Compound & Space group & Case & Method & Remark & Energy of substitution [eV] \\
\hline
La2Cu4Ge3As & P4mm & Zn substituting for Ge (site 1 of 3), 1 in 9 & DFT (PBEsol) & - & 0.78 \\
L21 VNi2Al & - & tin-for-aluminum substitution (Sn_Al), on 1 of 8 sublattice sites & DFT (PBEsol) & - & 0.88 \\
HgZn3SeTe3 & Amm2 & aluminum-for-zinc substitution (Al_Zn) (next to 1 Se and 3 Te), on 1 of 12 sublattice sites & DFT (PBEsol) & - & 0.56 \\
BaSi7P10 & P1 & germanium-for-phosphorus substitution (Ge_P) (site 3 of 10), on 1 of 20 sublattice sites & hybrid DFT (HSE06) & doubtful: it includes the strain energy of another functional's geometry & 1.55 \\